According to GGA-PBEsol, CoTi2O5 (Cmcm) has a theoretical density of 4.36 g/cc and an energy above the lowest-energy combination of other phases of 82 meV/atom. At the r²SCAN level, Li4Ca3Si2N6 (C2/m, no. 12) (spin-unpolarized) shows a theoretical density of 2.86 g/cc and an atomization energy per atom of 4.53 eV/atom. According to r2SCAN+rVV10, ZrTe4 (P4/mcc, no. 124) has a theoretical density of 6.30 g/cc, an energy above the lowest-energy combination of other phases of 20 meV/atom, an atomization energy per atom of 3.83 eV/atom and a total density of states (TDOS) at EF of 0.23 per eV per atom. According to r2SCAN+rVV10, In3Te (Imma, no. 74) has a theoretical density of 6.90 g/cc, an energy above the lowest-energy combination of other phases of 54 meV/atom, an atomization energy per atom of 2.78 eV/atom and a total density of states (TDOS) at EF of 0.36 per eV per atom. At the r2SCAN+U level, wolframite-type NiMoO4 shows a theoretical density of 5.70 g/cc and an energy above the lowest-energy combination of other phases of -65 meV/atom. According to r2SCAN+rVV10, MgAgBi (F-43m, no. 216) has a theoretical density of 7.73 g/cc, an energy above the lowest-energy combination of other phases of 43 meV/atom, an atomization energy per atom of 2.64 eV/atom and a total density of states (TDOS) at EF of 0.17 per eV per atom. At the r2SCAN+rVV10 level, RbIO2F2 (Pca21, no. 29) shows a theoretical density of 4.29 g/cc, an energy above the lowest-energy combination of other phases of -26 meV/atom and an atomization energy per atom of 3.22 eV/atom. At the r2SCAN+rVV10 level, MnIrO4 (I41md, no. 109) shows a theoretical density of 8.73 g/cc, an energy above the lowest-energy combination of other phases of 20 meV/atom and an atomization energy per atom of 5.26 eV/atom. At the r2SCAN+rVV10 level, Nd2SiP (Cmcm, no. 63) shows a theoretical density of 5.76 g/cc, an energy above the lowest-energy combination of other phases of 10 meV/atom and a total density of states (TDOS) at EF of 0.32 per eV per atom. According to r2SCAN+U, CuMn2O5 (C2/c, no. 15) has a theoretical density of 5.38 g/cc and an energy above the lowest-energy combination of other phases of 71 meV/atom. According to r²SCAN, Y2PdGe (P21/m, no. 11) has a theoretical density of 6.44 g/cc, an energy above the lowest-energy combination of other phases of 8 meV/atom, an atomization energy per atom of 5.03 eV/atom and a total density of states (TDOS) at EF of 0.17 per eV per atom. At the r2SCAN+U level, MnCr2O8 (P-3, no. 147) shows a theoretical density of 3.21 g/cc and an energy above the lowest-energy combination of other phases of 61 meV/atom. According to optB86b-vdW, Y3N2 (R-3m, no. 166) has a theoretical density of 5.36 g/cc, an energy above the lowest-energy combination of other phases of 43 meV/atom and a total density of states (TDOS) at EF of 0.71 per eV per atom. At the r2SCAN+rVV10 level, Sc4Rh (I4/m) shows a theoretical density of 4.39 g/cc, an energy above the lowest-energy combination of other phases of 47 meV/atom, an atomization energy per atom of 4.94 eV/atom and a total density of states (TDOS) at EF of 0.79 per eV per atom. According to r²SCAN, Ba3Ag3Zn (C2/m, no. 12) has a theoretical density of 5.72 g/cc, an energy above the lowest-energy combination of other phases of 15 meV/atom, an atomization energy per atom of 2.57 eV/atom and a total density of states (TDOS) at EF of 0.64 per eV per atom. According to r²SCAN, LaMg2Bi2 (P-3m1) has a theoretical density of 6.51 g/cc, an energy above the lowest-energy combination of other phases of 51 meV/atom, an atomization energy per atom of 3.03 eV/atom and a total density of states (TDOS) at EF of 0.52 per eV per atom. According to r2SCAN+rVV10, Cu3NbTe2Se2 (Cmm2, no. 35) has a theoretical density of 6.05 g/cc, an energy above the lowest-energy combination of other phases of 2 meV/atom and an atomization energy per atom of 4.15 eV/atom. At the r2SCAN+rVV10 level, Mg2Cd3Se5 (Cmc21, no. 36) shows a theoretical density of 4.73 g/cc, an energy above the lowest-energy combination of other phases of 10 meV/atom and an atomization energy per atom of 3.13 eV/atom. At the GGA-PBEsol level, LaCoSb2 (P4/nmm, no. 129) shows a theoretical density of 7.82 g/cc, an energy above the lowest-energy combination of other phases of 40 meV/atom and a total density of states (TDOS) at EF of 0.62 per eV per atom. According to r2SCAN+rVV10, CaCd3Se4 (P-43m, no. 215) has a theoretical density of 4.81 g/cc, an energy above the lowest-energy combination of other phases of 111 meV/atom and an atomization energy per atom of 3.14 eV/atom. According to r²SCAN, Sr2As2O7 (C2/m, no. 12) has a theoretical density of 4.06 g/cc, an energy above the lowest-energy combination of other phases of 38 meV/atom and an atomization energy per atom of 4.90 eV/atom. According to optB86b-vdW, Ba8O7 (Fm-3m, no. 225) has a theoretical density of 5.96 g/cc, an energy above the lowest-energy combination of other phases of 48 meV/atom and a total density of states (TDOS) at EF of 0.22 per eV per atom. At the r2SCAN+rVV10 level, Al5Sb3Te3 (Pmm2, no. 25) shows a theoretical density of 4.36 g/cc, an energy above the lowest-energy combination of other phases of 7 meV/atom and an atomization energy per atom of 3.51 eV/atom. Experimentally, MgTe (phase not stated) has a cohesive energy of 2.86 eV per atom (heats of formation). Experimentally, MgTe (wurtzite, P63mc) has a density of 3.85 g/cm³. At the r²SCAN level, MgTe (F-43m) shows a theoretical density of 3.73 g/cc, an energy above the lowest-energy combination of other phases of -525 meV/atom and an atomization energy per atom of 3.05 eV/atom.